ordered ZnS0.75Te0.25 in Cm, #8 | PBEsol | electron band mass: 0.15 m₀
ordered Mg0.6Zn0.4O in C2/m, #12 | PBE+D4 | electron band mass: 0.27 m₀
CaO6SnTi2 in P4/mmm, #123 | LDA (VWN) (remark: doubtful) | electron band mass: 0.59 m₀
InGaSe2 in P3m1, -1.5% uniaxial strain along [11-20] | rev-vdW-DF2 | electron band mass: 0.07 m₀